Simulation summary

At the HSE06 level, I on P's site in zinc-blende GaP [F-43m] shows a distance between I and its nearest neighbor Ga in the +2 charge state of 2.74 Å, an off-center displacement of I (charge state +2) of 0.03 Å, a distance between I and its nearest neighbor Ga in the +1 charge state of 2.74 Å, an off-center displacement of I (charge state +1) of 0.22 Å, a distance between I and its nearest neighbor Ga in the 0 charge state of 2.74 Å and an off-center displacement of I (charge state 0) of 0.32 Å.